DFT results

crystal  space group  system  theory  result
TiVMo2N4  P2/m  -  r²SCAN  mean atomic volume 9.5 A^3/atom
MgSbSe2Br  C2/m  (100) slab, 13.0 Å film  TASK  CBM depth below vacuum 3.92 eV
Zr3Nb2MoN6  P-6m2  neutral Mo-on-Zr antisite (site 2 of 2), 48-atom cell  HISS  mean density of states in a window of roughly ±0.4 eV centred on EF 0.296 states/eV per atom
WMoAl2  P4mm  neutral tungsten vacancy (VW), 32-atom cell, from the pure elements  GGA-PBEsol  defect formation energy 2.69 eV